Calculations on substitutional iron on the carbon site in 3C-CSi (defect charge +3, 2S = 3, off-center Fe (vacancy-interstitial-like geometry), n_def = 1×10²⁰ cm⁻³, phonon-carrier scattering not included) with PBEsol (partly with r2SCAN force constants) + T-matrix and Boltzmann transport (remark: the same calculation in r2SCAN missed its lab check on dopants that give free carriers; leaves out scattering by the defect's spin or reorientation; may not be converged in the phonon mesh; from a small supercell, whose images affect the defect strongly) yield a lattice thermal conductivity at 300 K with defect scattering from the mass difference only of 258 W/(m K).